DFT results

* fluorinated wz-ZnO(101̄0), 11.9 F nm⁻², ligand transfer F* + TiCl4 → Cl* + TiFCl3, which hands Cl to a top Zn atom (originally bonded to 4 F and 1 O), 1.34 nm² supercell: r2SCAN+rVV10 (remark: the saddle covers only part of the step; the surface is metastable, as it has a lower form) r(Cl-Zn) at the TS, bond formed 2.36 Å, r(Ti-F) at the TS, bond formed 2.18 Å, Ti-Cl separation at the saddle point (bond broken in the reaction) 2.66 Å, F-Zn separation at the saddle point (bond broken in the reaction) 2.06 Å, lower bound on the magnitude of the transition-state imaginary frequency 43 1/cm